| Crystal | Case | Theory | Bader charge of Cu (ground state) [e] | Bader charge of Cu (with the core hole, counting its charge) [e] |
|---|---|---|---|---|
| clean Cu(111) surface | surface Cu atom (bonded to 9 Cu, and to N of the adsorbate; 0.3 Å above the adsorbate-free surface's top heavy atom; one of 2 alike) beside intact adsorbed Ti(NMe2)4, areal coverage of 0.67 per square nanometer | r²SCAN on r²SCAN+rVV10 geometries | 0.11 | 0.61 |